HfNbMn4 in P-3m1, #164 by DFT (r2SCAN) -> states at the Fermi level 0.67 per eV per atom
P2S3 in P21/c by r2SCAN+rVV10 -> mean Bader charge (P) 0.87 e, mean Bader charge (S) -0.58 e